DFT results

At the hybrid DFT (HSE06) level, La on Hf's site next to Y on Hf's site in HfZrO4 [Pc] (polar orthorhombic phase, Hf and Zr in alternate (001) planes, charge -1, spin 1/2, about C1 symmetry, nucleus: Zr with 7 O at 2.03 to 2.28 Å, 2.07 Å from the atom with the most spin) (remark: this charge is never the stable one; the isotropic part lacks core polarization) shows an axial ⁹¹Zr hyperfine coupling b (A∥ = a + 2b) of 0.71 MHz.